First-principles data

Ti₂GeO₆ (space group C222)
functional: DFT-PBEsol
average distance between Ge and its 4 nearest neighbours: 1.743 angstrom

As₄S₃Se₃, neutral V_S (site 2 of 3) in a sheet, 30-atom cell
functional: DFT-HSE06
remark: doubtful
E_vac − E_CBM: 4.15 eV